DFT results

Crystal; Symmetry; Case; Functional; Remark; Specific surface energy [J m-2]
Gd2Si2O7 (0 1 0) surface; P2_1/c; outermost layer O (out of GdO), subsurface half a layer of O, half a layer of O, Si, O, Gd (out of GdO) and GdSiO; r²SCAN; -; 0.92
ZnAl2S4 (1 1 0) surface; I-4; outermost layer half a layer of AlS2, subsurface ZnAlS2; r²SCAN; -; 0.84
SrAgZn (1 1 0) surface; Imm2; outermost layer half a layer of Sr, subsurface Ag; r²SCAN; -; 0.78
Na3GaB4O9; P21/m; (001) surface, ending in GaO over 2 O; r²SCAN; -; 1.03
ZrCr5P3 (1 0 0) surface; P2_1/m; outermost layer Cr, subsurface P; r²SCAN; -; 1.86
La2PtAl6Si4 (0001) surface; R-3m; outermost layer Al, subsurface Si; r²SCAN; -; 0.96
SrRuO3 (0 0 1) surface; P2_1/m; outermost layer O, subsurface RuO; r²SCAN; -; 1.16
La2Ni2O5; C2/c; (011) surface, ending in O over 2 O; r2SCAN+U; -; 1.13
CaCTeO5 (1 1 1) surface; Pbca; outermost layer O, subsurface 3 O; r²SCAN; -; 0.54
CsLuCdTe3 (0 1 0) surface; Cmcm; outermost layer half a layer of Cs, subsurface 2 Te; r2SCAN+rVV10; -; 0.29
BaMg2Bi2 (0001) surface; P-3m1; outermost layer half a layer of Ba, subsurface Bi; r2SCAN+rVV10; The ionisation energy lies outside the usual range, so it may be wrong; 0.81
KPO3NH3; P21/c; (010) surface, ending in 3 O over PH3; r²SCAN; -; 0.38
Ca2Zn6Ga (10-11) surface; P-3m1; outermost layer Ca, subsurface Zn; r²SCAN; -; 0.96
GaAl7O12; R-3; (10-11) surface, ending in 4 O over 4 Al; r²SCAN; -; 1.90
Ta2NbC3 (1 0 1) surface; Immm; outermost layer TaC, subsurface NbC; r²SCAN; -; 2.55
CaNb2O4; Pbcm; (010) surface, ending in Ca over 4 O; r²SCAN; -; 1.36
Y5AgTe4 (0 0 1) surface; I4/m; outermost layer Y5AgTe4, subsurface Y5AgTe4; r2SCAN+rVV10; -; 0.69
TaCo4Ga3 (1 0 0) surface; I4/mmm; outermost layer TaCo4Ga3, subsurface TaCo4Ga3; r²SCAN; -; 1.96
Zr5Al3C (10-10) surface; P6_3/mcm; outermost layer Al, subsurface Zr; r²SCAN; -; 1.71
Y5Si4 (0 1 0) surface; P2_1/c; outermost layer 3 Y, subsurface Y; r²SCAN; -; 1.30
NaHSeO4 (0 0 1) surface; P2_1/c; outermost layer Na, subsurface O; r²SCAN; -; 0.31
CoB (0 0 1) surface; Pnma; outermost layer CoB, subsurface CoB; r²SCAN; -; 3.37
Ti3V2O9; C2/c; (100) surface, ending in O over Ti; r2SCAN+U; -; 1.08
InCrO4F; C2/m; (001) surface, ending in F over InO2; r²SCAN; -; 0.54